Calculated properties

compound, symmetry, case, method, average nearest-neighbour interatomic distance [Å], out-of-plane distance between the outermost atoms [Å], mean interlayer distance [Å]
rhombohedral Cu₂SnCl₆, R3̄, "2D sheet, 2-layer-thick film", HSE06+D3, 2.281, 9.017, 6.120